r²SCAN gives a substitutional Li impurity at the Ga site adjacent to a substitutional N impurity at the O site in β-gallium oxide (C2/m) (ground-state structure at each charge state q) (remark: not checked against measurements) a relaxation volume (charge +2, Fermi level at the valence band top) of 3.7 Å³ and a relaxation volume (charge +2, Fermi level at the conduction band bottom) of 18.2 Å³. DFT-LDA gives a vdW heterojunction of 1L HfSe2 on 1L ZrSe2 with antiparallel AbC-BaC stacking order (atomic planes listed from the bottom, A/B/C for anions, layers strained to share one in-plane unit cell) (remark: not checked against measurements; rough, as the gap is nearly or fully closed) a valence band maximum relative to the vacuum above of -5.602 eV and a conduction band minimum relative to the vacuum above of -5.517 eV.